{"compound": "the reaction SiH3SiH2SiH2* → SiH3SiH2* + SiH2* on Si-terminated NiSi2(111)", "method": "rev-vdW-DF2", "dTS(Si–Si) of the breaking bond [Å]": 2.53, "magnitude of the imaginary frequency at the transition state in the rigid-slab approximation [cm⁻¹]": 84, "net adsorbate charge at the transition state from Bader analysis [e]": 0.13, "ZPE correction to the forward barrier [eV]": -0.03}
{"compound": "dissociation of adsorbed SiH3SiH2SiH2 into adsorbed SiH3SiH2 and SiH2 on the Si-terminated C54 TiSi2(111) surface", "method": "rev-vdW-DF2", "dTS(Si–Si) of the breaking bond [Å]": 2.69, "magnitude of the imaginary frequency at the transition state in the rigid-slab approximation [cm⁻¹]": 84, "net adsorbate charge at the transition state from Bader analysis [e]": -0.54, "ZPE correction to the forward barrier [eV]": -0.01}